Computed values

r2SCAN+U predicts that SrCeScO4 (Cmc21) has a mean Bader charge (Sr) of 1.58 e, a mean Bader charge (Ce) of 2.08 e, a mean Bader charge (Sc) of 2.04 e and a mean Bader charge (O) of -1.42 e.